Calculated properties

compound  symmetry  method  net magnetic moment μ [μB/atom]
AlNa2BS4  I-4, No. 82  r2SCAN  0.00
ScTeCl  Pmmn  r2SCAN+D4  0.00
MoRe3Al2B4  Amm2  r2SCAN  0.00
CdZnC2O6  P-1, No. 2  r2SCAN  0.00
Ti2O3(CNO)2  Cm  r2SCAN+rVV10  0.00
MoNbB4  P6/mmm, No. 191  vdW-DF3-opt2  0.00
Pt2TeIBr  Imm2, No. 44  r2SCAN+D4  0.00
BaSrCu4  P6/mmm  r2SCAN  0.00
LuTe5  P4/nmm, No. 129  r2SCAN+rVV10  0.00
MgBi2I2  R-3m, No. 166  rev-vdW-DF2  0.00
α-AlCaF5  -  r2SCAN+rVV10  0.00
ScNaI2Cl6  C2/m, No. 12  r2SCAN+rVV10  0.00
KBaGe6  P-6m2  r2SCAN+rVV10  0.00
Ga4Ti2Y  I4/mmm, No. 139  r2SCAN+rVV10  0.00
AuRa2Sb  Fm-3m, No. 225  r2SCAN  0.00
NaCu3Te2  R-3m  r2SCAN  0.00